| Compound | System | Functional | Remark | Infrared intensity per cell for polarization perpendicular to the surface [km/mol] |
|---|---|---|---|---|
| α-cristobalite SiO2(101) with 4.9 single silanols per nm² | band of the bend of OH bonded to Hf and Si (the lower in wavenumber of 2 such; one mode per cell) at the reacting site before the step Hf-O-H* + ZnEt2 → Hf-O-ZnEt* + C2H6 (earlier: HfCl4 binds at O-H and loses Cl as HCl, then H2O replaces the grafted group's Cl with OH, releasing HCl (three times)), 1.6 nm² cell | r2SCAN+rVV10 | not checked against measurements; less sure, as it couples to atoms that were held | 16 |